* BaSi<sub>6</sub>/ZnO(10-10): r2SCAN with HSE06 band edges (remark: this method failed its lab check) Schottky barrier Φ<sub>n</sub> -0.42 eV, Schottky barrier Φ<sub>p</sub> 2.92 eV
* Ta/CdS(10-10): r2SCAN with HSE06 band edges (remark: this method failed a lab check: a barrier's change between two contacts on one III–V crystal; this method failed a lab check: a barrier's change between two nitrides or other such compounds on Si or Ge) Schottky barrier Φ<sub>n</sub> 0.06 eV, Schottky barrier Φ<sub>p</sub> 2.11 eV
* TaC/Cd<sub>2</sub>SeTe(110): r2SCAN with HSE06 band edges (remark: this method failed a lab check: a barrier's change between two contacts on one III–V crystal; this method failed a lab check: a barrier's change between two nitrides or other such compounds on Si or Ge) Schottky barrier Φ<sub>n</sub> -0.31 eV, Schottky barrier Φ<sub>p</sub> 1.40 eV
* P6<sub>3</sub>/mcm Zr<sub>5</sub>Si<sub>3</sub>(10-10) on Fm-3m NaBr(100): r2SCAN+rVV10 with HSE06 band edges (remark: this method failed a lab check: a barrier's change between two metals on one substrate) Schottky barrier Φ<sub>n</sub> 0.07 eV, Schottky barrier Φ<sub>p</sub> 5.27 eV
* LaSi<sub>2</sub>/ZnSe(001): r2SCAN with HSE06 band edges (remark: this method failed a lab check: a barrier's change between two contacts on one III–V crystal; this method failed a lab check: a barrier's change between two nitrides or other such compounds on Si or Ge) Schottky barrier Φ<sub>n</sub> 0.49 eV, Schottky barrier Φ<sub>p</sub> 1.80 eV
* VPt/β-Ga<sub>2</sub>O<sub>3</sub>(100): r2SCAN with HSE06 band edges (remark: this method failed its lab check) Schottky barrier Φ<sub>n</sub> 0.43 eV, Schottky barrier Φ<sub>p</sub> 3.76 eV
* NiAl(110)–WSe<sub>2</sub> monolayer interface: r2SCAN+rVV10 with HSE06 band edges (remark: this method failed a lab check: a barrier's change between two contacts, against spectra) Schottky barrier Φ<sub>n</sub> 0.712 eV, Schottky barrier Φ<sub>p</sub> 1.038 eV
* Pm-3m PrHg(110) on F-43m SiGe(110): r2SCAN+rVV10 with HSE06 band edges (remark: this method failed a lab check: a barrier's change between two metals on one substrate; 4f levels left out) Schottky barrier Φ<sub>n</sub> 0.68 eV, Schottky barrier Φ<sub>p</sub> 0.33 eV
* Fm-3m NdSb(100) on F-43m InAs(110): r2SCAN+rVV10 with HSE06 band edges (remark: this method failed a lab check: a barrier's change between two metals on one substrate; 4f levels left out) Schottky barrier Φ<sub>n</sub> -0.51 eV, Schottky barrier Φ<sub>p</sub> 0.80 eV
* Co/4H-SiC(000-1): r2SCAN with HSE06 band edges (remark: this method failed its lab check) Schottky barrier Φ<sub>n</sub> 1.54 eV, Schottky barrier Φ<sub>p</sub> 1.59 eV [lab value: Co on SiC: Schottky barrier for electrons 1.4 eV (300 K, n-type; average where reported values spread)]
* WSi<sub>2</sub>/InAlP<sub>2</sub>(110): r2SCAN with HSE06 band edges (remark: this method failed a lab check: a barrier's change between two contacts on one III–V crystal; this method failed a lab check: a barrier's change between two nitrides or other such compounds on Si or Ge) Schottky barrier Φ<sub>n</sub> 1.01 eV, Schottky barrier Φ<sub>p</sub> 1.22 eV
* a-Ge<sub>2</sub>Y<sub>2</sub>O<sub>7</sub>/4H-SiC heterojunction: r2SCAN with hybrid band edges (remark: a learned potential made the glass; this method failed a lab check: barrier for electrons) conduction band offset (barrier for electrons) 0.21 eV
* P6/mmm ScB<sub>2</sub>(11-20) on Pmc2<sub>1</sub> InGaN<sub>2</sub>(110) [wurtzite (10-10)]: r2SCAN+rVV10 with HSE06 band edges (remark: this method failed a lab check: a barrier's change between two metals on one substrate) Schottky barrier Φ<sub>n</sub> -0.67 eV, Schottky barrier Φ<sub>p</sub> 2.26 eV
* LaGaO<sub>3</sub>(100) covered by Sb(0001): r2SCAN+rVV10 with HSE06 band edges Schottky barrier Φ<sub>n</sub> 2.42 eV
* Ru(0001) on Hf-ended SrHfO3(101) (orthorhombic perovskite structure): r2SCAN+rVV10 with HSE06 band edges Schottky barrier Φ<sub>n</sub> 2.76 eV
* MgRh/6H-SiC(0001): r2SCAN with HSE06 band edges (remark: this method failed its lab check) Schottky barrier Φ<sub>n</sub> 1.28 eV, Schottky barrier Φ<sub>p</sub> 1.63 eV